DFT results

We ran AM05 on Na3SbO3 in I-43m and found that its calculated largest Eg near the Fermi energy is 3.126 eV and its calculated highest occupied to lowest unoccupied eigenvalue gap is 3.126 eV.
We ran HSE06@PBE on Mo4S3Se4Te in #8 and found that its calculated largest Eg near the Fermi energy is 1.135 eV and its calculated highest occupied to lowest unoccupied eigenvalue gap is 1.135 eV.
We ran HSE06 on a neutral In-on-Al antisite in InGa2AlP4 in Amm2 (32-atom cell) and found that its calculated largest Eg near the Fermi energy is 2.014 eV and its calculated highest occupied to lowest unoccupied eigenvalue gap is 2.014 eV.
When ZnMg5O6 in #65 is calculated with PBE0, the calculated largest Eg near the Fermi energy is 5.405 eV and the calculated highest occupied to lowest unoccupied eigenvalue gap is 5.405 eV.
When F_O (site 3 of 4) in ScLuSi2O7 in #5 (1/21 substitution) is calculated with revPBE, the calculated largest Eg near the Fermi energy is 4.724 eV and the calculated highest occupied to lowest unoccupied eigenvalue gap is 0.000 eV.
We ran LDA on a neutral N vacancy in InAlN2 in I-42d (32-atom cell) and found that its calculated largest Eg near the Fermi energy is 1.740 eV and its calculated highest occupied to lowest unoccupied eigenvalue gap is 0.000 eV. In the lab, Al0.5In0.5N (alloy, wurtzite, P63mc) shows an optical gap of 2.56 eV (film, sputtered on sapphire, degenerate n-type 10^20-10^21 cm-3, Burstein-Moss shifted).
We ran PBE+rVV10L on Al4TeSeS2 in #156 and found that its calculated largest Eg near the Fermi energy is 0.348 eV and its calculated highest occupied to lowest unoccupied eigenvalue gap is 0.348 eV.
When MoWO6 in #6 is calculated with HSE06, the calculated largest Eg near the Fermi energy is 2.634 eV and the calculated highest occupied to lowest unoccupied eigenvalue gap is 2.634 eV.